First-principles data

r²SCAN+rVV10//rev-vdW-DF2 predicts that CHCH(C)O adsorbed on Rh(211) (remark: the same calculation in rev-vdW-DF2 missed its lab check; the slab's lower magnetic state isn't used) has an energy of formation from CH4(g), H2O(g) and H2(g) of 4.08 eV.

HSE06 predicts that interstitial F in amorphous In-Ga-Zn oxide (In:Ga:Zn = 2:1:1) (at a site where it rests at charge -1 as a fluoride ion, with F bonded to In at 2.14 Å, In at 2.19 Å, Fermi level at the conduction band minimum, against ½F2) (remark: a learned potential made the glass; not checked against measurements; one site in one model) has a charged-state formation energy (q = -1) of -3.48 eV.

RPBE//rev-vdW-DF2 predicts that Al(CH3)F adsorbed on Al/Ir-terminated IrAl(110) (remark: the same calculation in rev-vdW-DF2 missed its lab check) has a formation energy relative to Al(s), CH4(g), HF(g) and H2(g) of -2.14 eV.

RPBE//rev-vdW-DF2 predicts that MoHF5/Mo(110) (remark: the same calculation in rev-vdW-DF2 missed its lab check; some starts fell apart, so it may be short-lived) has an E_form (ref. Mo(s), HF(g), H2(g)) of -2.97 eV.

r²SCAN gives F on O's site in amorphous InGaZnO4 of low density (4.75 g/cm³) (at an O site originally bonded to Ga at 1.84 Å, Ga at 2.02 Å, In at 2.25 Å, Zn at 2.35 Å, Fermi level at the conduction band minimum, against ½F2 and ½O2) (remark: a learned potential made the glass; not checked against measurements; one site in one model) a charged-state formation energy (q = +1) of -0.77 eV.

rev-vdW-DF2 predicts that the MoO adsorbate on a Mo/Si-terminated (110) slab of tetragonal MoSi2 (remark: this method missed its lab check) has an E_form (ref. Mo(s), H2O(g), H2(g)) of 0.70 eV.

optB88-vdW//rev-vdW-DF2 predicts that cyclo[CCHCHCHCH] adsorbed on Si-terminated C54-TiSi2(111) precovered with 2.2 Ti(Cp) per nm² (simulation cell of 1.82 nm² in the surface plane) (remark: the same calculation in rev-vdW-DF2 missed its lab check on clean surfaces) has a formation energy w.r.t. CH4(g) + H2(g) of 6.22 eV.

RPBE//rev-vdW-DF2 predicts that a Ti(C6H6) adsorbate on γ-phase TiAl(110) with Al termination (remark: the same calculation in rev-vdW-DF2 missed its lab check; may include the slab's own magnetism) has an E_form (ref. Ti(s), CH4(g), H2(g)) of 6.00 eV.

rev-vdW-DF2 gives SiI3 on (010)-oriented ScSi with a mixed Sc/Si terminating layer (crystal axes chosen so that c < a < b) (remark: this method missed its lab check; the program warned about an electronic state; some starts fell apart, so it may be short-lived) an energy of formation from HI(g), SiH4(g) and H2(g) of -5.04 eV.

RPBE//rev-vdW-DF2 predicts that Ti(HCl)(NH2)Cp adsorbed on N/Ti-terminated TiN(100) (remark: the same calculation in rev-vdW-DF2 missed its lab check; some starts fell apart, so it may be short-lived) has a ΔE_form, energy zero set by solid Ti and CH4, HCl, NH3 and H2 gases of 7.35 eV.

r²SCAN+rVV10//rev-vdW-DF2 gives NHN adsorbed on Ni(111) (remark: the same calculation in rev-vdW-DF2 missed its lab check) a formation energy w.r.t. NH3(g) + H2(g) of 2.06 eV.

r²SCAN predicts that an interstitial N2 molecule in amorphous In-Zn oxide (In:Zn = 2:1) (at a site beside a void where it rests at charge 0 as an N2 molecule, with N bonded to no metal, and N bonded to no metal, Fermi level at the conduction band minimum, against N2 gas) (remark: a learned potential made the glass; not checked against measurements; without dispersion; one site in one model; includes a lasting rearrangement of the glass) has a charged-state formation energy (q = 0) of 1.36 eV.

rev-vdW-DF2 predicts that SiH2N(C(CH3)(NCH(CH3)2))(CH(CH3)2) adsorbed on the (110) surface of CoSi2 terminated by both Co and Si (remark: this method missed its lab check) has a formation energy referenced to gas-phase CH4, NH3, SiH4 and H2 of 4.52 eV.

r²SCAN+rVV10//rev-vdW-DF2 predicts that adsorbed Al(N(CH3)2)Cl on Al3Sc(111) with mixed Al/Sc termination (remark: the same calculation in rev-vdW-DF2 missed its lab check) has a ΔE_form, energy zero set by solid Al and CH4, NH3, HCl and H2 gases of -0.73 eV.

optB88-vdW//rev-vdW-DF2 predicts that the EtCp-covered Ir(111) surface (1.9 ligands/nm²) with one O adatom added (simulation cell of 1.61 nm² in the surface plane) (remark: the same calculation in rev-vdW-DF2 missed its lab check on clean surfaces) has a formation energy w.r.t. H2O(g) + H2(g) of 0.36 eV.

HISS gives (O2)_i in amorphous In–Ga–Zn–O (In:Ga:Zn = 3:1:2) (site adjoining a void, optimized at q = 0 to O2 of spin multiplicity 3, one O with a 2.45 Å bond to Zn, the other with no M–O bond, εF at the CBM, chemical potential from O2 gas) (remark: a learned potential made the glass; not checked against measurements, and a related check on crystals missed; without dispersion; one site in one model; includes a lasting rearrangement of the glass) a charged-state formation energy (q = -1) of 0.58 eV.